Calculated properties

N at an interstitial site of the Σ5 (210)[001] symmetrical tilt boundary in CsCl-structured NiAl (one solute atom per 0.73 nm²) was studied in PBEsol (remark: not checked against measurements), where its ΔE$_{seg}$ for the preferred segregation site, vs an interstitial site in bulk NiAl (<0 = bound) equals -1.58 eV.
Within LAK on r2SCAN geometries, an O atom (bonded to 2 Ga and 1 Zn; 3.66 Å from the defect) at an O vacancy holding one H (charge -1; as H on metal; the missing O was bonded to 2 Ga and 1 Zn; nearest metals In at 1.8 Å, Zn at 2.1 Å, Ga at 2.7 Å, In at 3.0 Å and Ga at 3.1 Å) in a-InGaZnO (In:Ga:Zn = 1:1:2) (remark: such values missed their lab check; a learned potential made the glass; it may ionize in a larger cell; metals trap two of the electrons, and in HSE06 such forms are almost never as stable as charge +1) is found to have a ¹⁷O quadrupolar coupling constant C_Q of 4.60 MHz.
An O atom (bonded to 1 Ga and 2 Zn; 2.98 Å from the defect) at interstitial H (charge -1; as a hydroxyl; nearest metals Zn at 2.3 Å, Zn at 2.5 Å, Ga at 2.6 Å, Zn at 2.6 Å and Ga at 2.7 Å) in InGaZnO$_{4}$ with an amorphous structure was studied in HSE06 on r2SCAN geometries (remark: such values missed their lab check; a learned potential made the glass; metals trap two of the electrons, and in HSE06 such forms are almost never as stable as charge +1), where its ¹⁷O quadrupolar coupling constant C_Q equals 3.15 MHz.
Within HSE06, a molybdenum atom occupying a lithium lattice site (Mo$_\text{Li}$) in ferroelectric lithium tantalate in R3c (with the pure elements as reservoirs) (remark: an unsure finite-size correction; a hybrid suits this metal reservoir poorly; not checked against measurements) is found to have an E$_{f}$(q = +5, E$_{F}$ = E$_{VBM}$) of -12.51 eV.